When hexagonal Al3Cu2Sr (space group #191) (using the SrAg2Al3 cell parameters) is calculated with BEEF-vdW, the average DOS within approximately ±0.2 eV of the Fermi level is 0.358 states/eV per atom.
When tetragonal AuNiRhTa (space group #119) is calculated with HSE12s, the mean atomic volume is 14.4 Å³ per atom.
When orthorhombic WNb (space group #35) is calculated with WC, the average DOS within approximately ±0.2 eV of the Fermi level is 0.685 states/eV per atom.
When rhombohedral ReV3Ta2 (space group #166) is calculated with PET-OMat-S (machine-learned potential) (remark: without LO-TO splitting), the highest Γ-point phonon frequency is 408 cm^-1.
When rhombohedral GaLaF6 (space group #148) is calculated with DFT-r2SCAN (remark: doubtful), the direction-averaged hole mass mh (harmonic mean) is 5.819 mₑ.
When cubic Mo4HfSc (space group #216) (at 5 gigapascals) is calculated with DFT-HSE06, the calculated Eg is 0.00 eV.
When tetragonal TaHfO4 (space group #109) is calculated with PBEsol+SOC, the average DOS within approximately ±0.4 eV of the Fermi level is 0.457 states/eV per atom.
We ran PET-OMat-S+D3(BJ) (machine-learned potential) on trigonal CdRbSbCl6 (space group #149) and found that its elastic stiffness constant C44 is 6.96 GPa, its polycrystalline Poisson's ratio ν (Hill average) is 0.360, its polycrystalline longitudinal sound velocity is 2.627 km s⁻¹, its aggregate shear-wave velocity VS is 1.229 km s⁻¹ and its elastic-constant Debye temperature TD is 129.8 K.
We ran DFT-r2SCAN on Fe3PdC (space group Pm-3m) (remark: without LO-TO splitting) and found that its highest Γ-point phonon frequency is 692 cm^-1.
When half-Heusler CoZrAs is calculated with DFT-PBEsol, the calculated direct band gap is 1.954 eV.
When tetragonal CdNaAgSiS4 (space group #82) is calculated with DFT-PBEsol, the low-frequency dielectric constant is 8.4.
We ran optB86b-vdW on L12 Pt3Ag (space group Pm-3m) (+2% uniaxial strain along [110]) and found that its calculated Eg is 0.00 eV.